With RPA@PBEsol, we obtain for Fe2Ga (P-3m1) (remark: doubtful: it includes the strain energy of another functional's geometry) a formation enthalpy of -0.15 eV/atom.

With optB86b-vdW, we obtain for Rh₂NiCu₂Al₅ (Cm, #8) (remark: doubtful: it includes the strain energy of another functional's geometry) a formation enthalpy of -0.54 eV/atom.